Calculated properties

Formula, System, Method, Remark, Result
α-AlF₃(112̄0), "reaction Al* + 3 F* + C2H6(g) → Al vacancy + AlF2(C2H5)(g) + HF(g) at a top Al atom (originally bonded to 5 F), in-plane supercell area: 1.39 nm2", RPBE//r²SCAN+rVV10, r2SCAN+rVV10 missed its lab check on which materials etch, overall energy of reaction per atom etched 3.98 eV
NiSi(010) slab with one Rh atom substituted at the Si site 5.0 Å below its Ni/Si-terminated surface, indices refer to a cell with b < a < c, r²SCAN+rVV10 on rescaled rev-vdW-DF2 geometries, the same calculation in rev-vdW-DF2 missed its lab check on pure metals, "substitution energy E_sub (Rh on the Si site, elemental solid reference states) 2.01 eV"
α-quartz SiO₂(101̄0) with 7.6 vicinal silanols per nm², "etch step (*O)3Si(OH) + H2O(g) → (*O)2Si(OH)2 + *OH (H2O breaking the Si-O back bond, with a neighbouring group of the surface as the proton's relay), lateral cell size: 1.31 nm²", HSE06-D3(BJ)//r²SCAN+rVV10 with a ωB97M-V cluster correction, not checked against measurements, E_ads of the reactant (negative if bound) -0.63 eV; energy change on forming the product from the separated reactants 1.42 eV
Si on Ga's site near the interface of SiO2 on the polar faces of GaN, "3.3 Å into the GaN from interface 1, the Ga face, (0001), of GaN against SiO2", HISS, one site in one model; one charge is only metastable; the same calculation in HSE06 missed its lab check, defect transition level (0/-1) above EV of GaN 4.17 eV